crystal	case	functional	remark	ε∞ (E ⊥ c)	εzz^∞ (z ∥ c)
(Be, Sn)-codoped w-AlN with Be on 8.33% and Sn on 8.33% of cation sites	fully relaxed, single Al₄₀Be₄Sn₄N₄₈ SQS	r2SCAN+rVV10	this method missed its lab check	4.47	4.73
wurtzite AlN with Hf on 2.08% of the cation sites and C on 2.08% of the anion sites	stress-free, one quasi-random Al47HfCN47 cell	r2SCAN+rVV10	this method missed its lab check	4.31	4.54
wurtzite AlN with Zn on 12.5% of the cation sites and Hf on 12.5% of the cation sites	stress-free, one quasi-random Al36Zn6Hf6N48 cell	DFT-HSE06	the same calculation in r2SCAN+rVV10 missed its lab check	4.65	4.90
(Zn, Zr)-codoped w-GaN with Zn on 8.33% and Zr on 8.33% of cation sites	(0001) growth plane, 0% biaxial strain, disorder represented by a single quasi-random Ga₄₀Zn₄Zr₄N₄₈ supercell	r2SCAN+rVV10	this method missed its lab check	5.75	5.97